{"compound": "B2O7Si2", "space_group": "#150", "method": "r²SCAN, static, by perturbation theory", "maximum static SHG coefficient for parallel polarizations [pm/V]": 0.95, "powder average of the second-order non-linear coefficient d at zero frequency [pm/V]": 0.65}